Calculated properties

| compound | symmetry | system | theory | remark | result |
|---|---|---|---|---|---|
| SrGeSSe | P4/mmm | - | PET-OMat-S (machine-learned potential) | - | ΔEf -1.03 eV/atom |
| magnesium germanium nitride (MgGeN2) | I-42d | under 6 GPa pressure | r²SCAN | - | minimum optical phonon frequency ω_min at the Γ point (imaginary modes negative) 261.2 cm-1; average κL at 300 K 74.66 W/(m K); phonon thermal conductivity κph in the plane normal to c at 300 K 73.05 W/(m K); c-axis component of the lattice thermal conductivity tensor at 300 K 77.89 W/(m K); κl,avg (300 K, no isotope scattering) 84.33 W/(m K) |
| Zr5C2N3 | P-6m2 | - | LAK | - | volume 13.2 A^3/atom |
| Rb2InBiBr5Cl | P1 | - | HSE06 | - | theoretical Eg 2.36 eV |
| Zn3CdSTe3 | Cm | - | r²SCAN | - | ΔEf -0.63 eV/atom |
| barium strontium iridium germanide BaSrIr2Ge6 | Amm2 | - | r²SCAN | without LO-TO splitting | maximum zone-center phonon frequency (no LO-TO splitting) 238 cm-1 |
| Ta6Cu3Ag intermetallic | Amm2 | - | r²SCAN | - | ΔEf 0.09 eV/atom |
| NiCuIn4 | P4/mmm | - | PBEsol+DMFT | - | theoretical Eg 0.00 eV |